Task: estimate the LAK on r²SCAN geometries result for an O atom (bonded to 2 In and 1 Ga; 3.74 Å from the defect) at an O vacancy holding one H (charge +1; as H on metal; the missing O was bonded to 2 In and 1 Ga; nearest metals Ga at 2.0 Å, In at 2.1 Å, In at 2.7 Å, Ga at 3.0 Å and Zn at 3.3 Å) in amorphous InGaZnO4 of low density (5.53 g/cm³) (remark: such values missed their lab check; a learned potential made the glass).
Answer: electric quadrupole coupling constant C_Q of the O-17 nucleus 3.60 MHz